crystal & symmetry & method & result \\
\hline
Al$_3$Ga$_2$Ba$_2$ & C2/m & r²SCAN & L* 77; a* value 0.00; CIE 1976 b* coordinate -2; CIELAB chroma 2 \\
Bi$_2$La & Cmmm & r2SCAN+rVV10 & Bader volume averaged over La sites 24.5 Å^3; Bader volume averaged over Bi sites 35.5 Å^3 \\